ordered ZnSe₀.₇₅S₀.₂₅ (space group R3m) / HSE06 / HSE06 Fermi surface complexity factor for electrons: 1 / smallest principal electron effective mass (HSE06): 0.16 m0 / HSE06 electron effective mass along the heaviest direction: 0.16 m0 / minimum vertical separation between the two lowest conduction bands near the CBM (HSE06): 1.09 eV / assured n-type complexity factor calculated with the HSE06 hybrid functional: 1 / assured electron DOS mass m_de calculated with the HSE06 hybrid functional: 0.16 m0
spinel ZnIn2O4 (space group Fd-3m) / HSE06 / HSE06 Fermi surface complexity factor for electrons: 1 / smallest principal electron effective mass (HSE06): 0.24 m0 / HSE06 electron effective mass along the heaviest direction: 0.24 m0 / assured n-type complexity factor calculated with the HSE06 hybrid functional: 1 / assured electron DOS mass m_de calculated with the HSE06 hybrid functional: 0.24 m0 / minimum direct CB1–CB2 splitting near the CBM (HSE06, up to 5 eV): 3.63 eV
ordered Mg₀.₅Zn₀.₅S (space group Pna2₁) / HSE06 / HSE06 Fermi surface complexity factor for electrons: 1 / smallest principal electron effective mass (HSE06): 0.23 m0 / HSE06 electron effective mass along the heaviest direction: 0.25 m0 / minimum vertical separation between the two lowest conduction bands near the CBM (HSE06): 0.98 eV / assured n-type complexity factor calculated with the HSE06 hybrid functional: 1 / assured electron DOS mass m_de calculated with the HSE06 hybrid functional: 0.24 m0